crystal  symmetry  functional  result
Na2RbH3  Immm, no. 71  r2SCAN  hole mass (along b) 0.93 m_e; hole mass (along a) 3.0 m_e; hole mass (along c) 8.9 m_e
InTlCl2  Amm2, no. 38  r2SCAN+rVV10  hole mass (along a) 0.25 m_e; hole mass (along b) 0.41 m_e; hole mass (along c) 3.2 m_e
KCsS  Pnma, no. 62  r2SCAN+rVV10  hole mass (along b) 2.6 m_e; hole mass (along a) 4.5 m_e; hole mass (along c) 6.0 m_e
Li3HF2  P3m1, no. 156  r2SCAN  hole mass (in the ab plane) 1.4 m_e